DFT results

Within r2SCAN+rVV10, a (1 1 0)-oriented surface of face-centered cubic platinum (20.8 Å thick layer) is found to have a density of states within about 0.2 eV of the Fermi level of 1.656 states/eV per atom.